DFT results

Crystal, Space group, Method, Remark, Heat of formation [eV atom⁻¹]
FeMn2S4, C2/m, SevenNet-l3i5 (machine-learned potential), -, -0.6
Y3Sc2AlN6, Pmm2, PBEsol, -, -1.7
Ru6Zn5Sn, Cmmm, r2SCAN, -, 0.1
WHf2O6, C2, r2SCAN, doubtful: it includes the strain energy of another functional's geometry, -2.7